Calculated properties

Formula  Space group  Functional  Remark  Result
cubic CaTe  F-43m  PBE  -  calculated minimum vertical gap between the valence and conduction bands 3.11 eV
triclinic Cu3Ru4O12  P-1  r²SCAN  -  formation energy per atom -0.93 eV per atom
tetragonal Rb2LiMgCl5  P4/mmm  HSE06  -  calculated electronic band gap 5.53 eV
Cs2AgMoCl6  Fm-3m  r²SCAN  -  formation energy per atom -1.60 eV per atom
tetragonal CdNi(CN)4  I4/mmm  r²SCAN  -  magnetic moment per atom 0.00 μB per atom
orthorhombic K2Tl4Cu3Cl10  Pmm2  r2SCAN+rVV10  the magnetic order is undecided  maximum atomic magnetic moment μ_max 0.26 Bohr magnetons; saturation magnetic polarisation Js 0.02 T; spin polarization ratio at the Fermi energy (absolute value) 99 %; lowest energy among non-FM spin configurations, referenced to FM 0.0 meV per magnetic atom
monoclinic KNa4F5  C2/m  r2SCAN+U  -  magnetic moment per atom 0.00 μB per atom
hexagonal TlYSe2  P63/mmc  r2SCAN+rVV10  -  atomic volume 28.5 Å^3/atom